First-principles data

formula  symmetry  method  remark  formation energy [eV/atom]  experimental value
Nb$_2$O$_5$  Cmmm  DFT (LDA)  -  -3.03  Nb2O5 (phase not stated): formation enthalpy = -1945.4 kJ/mol, or -2.8805 eV/atom
HfZrCl$_8$  P2  rev-vdW-DF2  doubtful: it includes the strain energy of another functional's geometry  -1.99  -
Ru2Al3  I4/mmm  DFT-PBEsol  -  -0.67  -
In4Al3GaP4As4  P1  DFT-PBEsol  -  -0.32  -
In2Al3GaSb2As4  C2  DFT-r2SCAN  -  -0.38  -
AgSbS$_3$  C2/m  DFT-PBEsol  -  0.00  -
Hf$_5$C$_2$N$_3$  R-3m  PET-OMAD-S (machine-learned potential)  -  -1.64  -
AlF$_3$  Cmcm  DFT (LDA)  doubtful: it includes the strain energy of another functional's geometry  -3.83  AlF3 (trigonal, R-3c): formation enthalpy = -1510 kJ/mol, or -3.913 eV/atom (298.15 K)
K$_3$AgCrSeO$_8$  P3m1  DFT-r2SCAN  doubtful: it includes the strain energy of another functional's geometry  -1.57  -
In$_3$Al$_3$As$_5$Sb  Cm  PET-MAD-S 1.6 (machine-learned potential)  -  -0.43  -
IrPd$_2$Ni$_5$Si$_8$  Pm  DFT-PBE  -  -0.52  -
PdHg$_2$Al  Pm  MACE-MPA-0 (machine-learned potential)  -  -0.17  -